[rev-vdW-DF2] AlH₂(CH₃)* fragmentation step giving AlH₂* + CH₃* on an IrAl(110) slab with an Al/Ir mixed termination (remark: this method missed its lab check; a bond is so stretched that an adsorbate may be little more than its pieces; the barrier may be far too high, as the path may not begin at the reactant's lowest pose): forward barrier Ea,fwd, referenced to the adsorbed reactant = 1.40 eV
[r2SCAN+rVV10//rev-vdW-DF2] dissociation of adsorbed C₂H₄ into 2 adsorbed CH₂ on Co(0001) (remark: the same calculation in rev-vdW-DF2 missed its lab check): forward barrier Ea,fwd, referenced to the adsorbed reactant = 0.99 eV, Ea,app (from the gas-phase reactant) = -0.34 eV
[optB88-vdW//rev-vdW-DF2] SiFI₃(a) → SiI₃(a) + F(a) on the Si-terminated (111) face of TiSi₂, Strukturbericht C54 (remark: the same calculation in rev-vdW-DF2 missed its lab check; the path may rise further; only an estimate, as no saddle converged; further bonds break past the saddle): forward barrier Ea,fwd, referenced to the adsorbed reactant = 0.31 eV, Ea,app (from the gas-phase reactant) = -0.44 eV
[r2SCAN+rVV10//rev-vdW-DF2] the reaction CN* → C* + N* on Ru(0001) precovered with 5.9 N per nm², 1.02 nm² cell (remark: the same calculation in rev-vdW-DF2 missed its lab check on clean surfaces' barriers): forward barrier Ea,fwd, referenced to the adsorbed reactant = 2.48 eV, reverse activation energy relative to the separately adsorbed products = 1.91 eV, coverage-induced shift of the transition-state energy from its clean-surface value, both relative to the gas phase = 1.71 eV
[r2SCAN+rVV10//rev-vdW-DF2] splitting of an adsorbed NHNH molecule into 2 NH adspecies on N/Ti-terminated TiN(100) (remark: the same calculation in rev-vdW-DF2 missed its lab check): forward barrier Ea,fwd, referenced to the adsorbed reactant = 1.57 eV, Ea,app (from the gas-phase reactant) = -0.74 eV
[r2SCAN+rVV10//rev-vdW-DF2] C₂H₆(a) → C₂H₅(a) + H(a) on CoAl(110)-Al/Co (remark: the same calculation in rev-vdW-DF2 missed its lab check; the slab's lower magnetic state isn't used): forward barrier Ea,fwd, referenced to the adsorbed reactant = 0.51 eV, Ea,app (from the gas-phase reactant) = 0.26 eV
[RPBE//rev-vdW-DF2] surface reaction Al(CH₃)Cl(a) → AlCl(a) + CH₃(a) over Al-terminated TiAl(110) (γ phase): forward barrier Ea,fwd, referenced to the adsorbed reactant = 0.42 eV
[RPBE//rev-vdW-DF2] breakdown of CCHCHCHCCHCHC already adsorbed on rhodium (111) into CCHCHCHC* and CHCHC*: forward barrier Ea,fwd, referenced to the adsorbed reactant = 1.23 eV
[optB88-vdW//rev-vdW-DF2] dissociation step *CCN → *CN + *C on the (111) facet of Ir (remark: the same calculation in rev-vdW-DF2 missed its lab check): forward barrier Ea,fwd, referenced to the adsorbed reactant = 1.28 eV
[rev-vdW-DF2] SiI₂CH₃* → SiICH₃* + I* on the Si-terminated Mo₃Si(110) surface (remark: this method missed its lab check): forward barrier Ea,fwd, referenced to the adsorbed reactant = 0.18 eV
[r2SCAN+rVV10//rev-vdW-DF2] the reaction CH3C(CH3)NH* → CH3C(CH3)N* + H* on W(110) (remark: the same calculation in rev-vdW-DF2 missed its lab check): forward barrier Ea,fwd, referenced to the adsorbed reactant = 0.63 eV, Ea,app (from the gas-phase reactant) = -1.90 eV
[rev-vdW-DF2] SiH₂CH₂CHCH₂* fragmentation step giving CH₂CHCH₂* + SiH₂* on a NiSi(111) slab with an Ni/Si mixed termination (remark: this method missed its lab check): forward barrier Ea,fwd, referenced to the adsorbed reactant = 0.91 eV